Q: What does PBEsol give for TiVMo2N4 (P3m1)?
A: The lowest zone-center optical phonon frequency (negative if imaginary) is 147.1 cm-1.

Q: What does r²SCAN+D3(BJ)-ATM give for CsClF2 (Pnnm) (remark: doubtful: it relaxed to a cell whose proportions differ from the given one's by over 8%)?
A: The directional harmonic mean hole mass ⟨1/mh*⟩⁻¹ is 4.206 m_0.

Task: estimate the HSE06 result for Rb4IrO4 (I4/m) (remark: not the ground state).
Answer: formation enthalpy -1.16 eV/atom

Q: What does r2SCAN give for the (001) surface of BaCdO2 (Pnma) (11.9 Å film)?
A: The E_vac − E_VBM is 5.34 eV.

Task: estimate the PBEsol result for Sr3Tl6AsP5 (Cm).
Answer: atomic volume 27.4 Å³ per atom

Q: What does r2SCAN give for CdSnCl6(10-10) surface (R-3) (9.0 Å thick film)?
A: The electron affinity is 5.87 eV.

Task: estimate the r²SCAN+D3(BJ)-ATM result for a neutral phosphorus self-interstitial (P_i) in TaNb5AsP5 (P1) (relative to the pure elements, supercell of 48 atoms) (remark: doubtful).
Answer: defect formation energy 3.14 eV

Task: estimate the HSEsol result for Ti4AgC3 (P63/mmc).
Answer: bulk modulus 186 GPa

Q: What does LDA give for Ni substituting for Mn in Cu2InMnSe4 (I-42m) (1 in 4) (remark: doubtful: it includes the strain energy of another functional's geometry)?
A: The substitutional energy is 0.47 eV.

Task: estimate the HISS result for WSi2C3(010) surface (Imm2) (19.1 Å thick film).
Answer: calculated Eg 0.00 eV

Task: estimate the HISS result for V9Mo2(110) surface (C2/m) (7.9 Å thick film).
Answer: D(E) averaged from about 0.2 eV below to about 0.2 eV above EF 0.722 states/eV per atom

Task: estimate the HSEsol+SOC result for the (110) surface of TiV2Mo (F-43m) (4.3 Å film).
Answer: calculated Eg 0.00 eV

Q: What does HSEsol give for a two-dimensional (2D) nanosheet of NbO2I?
A: The electron affinity is 4.41 eV.

Q: What does r2SCAN give for a neutral Cu-on-Ti antisite in TiAgCuAl (P4mm) (32-atom cell)?
A: The average outward movement of the atoms coordinating the defect site is -0.024 Å and the greatest distance moved by any host atom is 0.075 Å.

Task: estimate the HSE06 result for a (001) thin film of CaCrO3 (ca. 8 Å thick, outermost oxygen exchanged for selenium).
Answer: magnetization M 0.53 Bohr magnetons per atom

Q: What does vdW-DF give for a neutral palladium monovacancy (V_Pd) (8-fold site) in ordered Hf1.5Ti0.5Pd (P4mm) (relative to the pure elements, supercell of 24 atoms) (remark: doubtful: it includes the strain energy of another functional's geometry)?
A: The defect formation energy is 2.18 eV.

Task: estimate the r2SCAN result for NaO3 (Imm2).
Answer: formation enthalpy -0.55 eV/atom

Task: estimate the HSE06 result for the (100) surface of Hg3ZnTe4 (I-42m) (6.4 Å film) (remark: doubtful: the cells may differ in a second way, such as a distortion that only some of them made, so their differences needn't come from the stated change).
Answer: E_vac − E_VBM 5.92 eV

Q: What does HSE06+D3 give for ordered In0.5Ga0.5AlS2Se (Cm)?
A: The effective mass of electrons is 0.31 m_0.

Task: estimate the HSE06 result for sulfur on the tellurium site (S_Te) (next to 3 Sb) in a sheet of ScSbSe2Te (on 1 of 6 sublattice sites).
Answer: calculated largest gap near EF 1.432 eV and calculated electronic gap between occupied and empty levels 1.432 eV

Task: estimate the optPBE-vdW result for SrCaAg (I4mm).
Answer: calculated Eg 0.00 eV

Q: What does HSE06 give for a neutral lanthanum-on-aluminum antisite defect (La_Al) in LaZnAl2Si (I4mm) (25-atom simulation cell)?
A: The D(E) averaged from about 0.4 eV below to about 0.4 eV above EF is 0.383 states/eV per atom.

Task: estimate the PBEsol result for a neutral Hf vacancy (site 2 of 2) in TiHf2NbO8 (P1) (36-atom cell, from the pure elements) (remark: doubtful).
Answer: defect formation energy 6.55 eV

Q: What does MACE-MPA-0 (machine-learned potential) give for a neutral gallium-on-arsenic antisite defect (Ga_As) (site 5 of 6) in Ga3Al2BAs6 (P3m1) (relative to the pure elements, supercell of 48 atoms)?
A: The defect formation energy is 1.27 eV.

Task: estimate the r2SCAN result for PtCoGa (P-1).
Answer: magnetization M 0.56 Bohr magnetons per atom

Q: What does r2SCAN give for CaZnPtGe2(100) surface (I-4m2) (8.3 Å thick film)?
A: The surface energy is 0.95 J m⁻².

Task: estimate the LDA result for a neutral boron monovacancy (V_B) (6-fold site) in IrB3 (P63/mmc) (iridium-rich, 32 atoms/cell) (remark: doubtful: it includes the strain energy of another functional's geometry).
Answer: defect formation energy 0.81 eV

Task: estimate the HSE06 result for NbRhAl2(110) surface (P4/mmm) (4.1 Å thick film).
Answer: calculated Eg 0.00 eV

Task: estimate the HSE06+D3 result for BiSbTe3 (Pmn21).
Answer: calculated Eg 0.90 eV

Task: estimate the EAM (force field) result for Co2Pt2Cu3 (C2/m).
Answer: lowest zone-center optical phonon frequency (negative if imaginary) 70.31 cm-1

Q: What does PBEsol give for Sc5AgSe6S2 (R3m)?
A: The directional harmonic mean hole mass ⟨1/mh*⟩⁻¹ is 0.924 m_0 and the energy of mixing ΔE_mix (reference states: Sc5AgS8 and Sc5AgSe8, both in space group F-43m) is 1.862 meV per atom.

Q: What does r²SCAN+rVV10 give for NbRu3Ni2Al4(010) surface (Amm2) (8.4 Å thick film)?
A: The work function is 4.94 eV.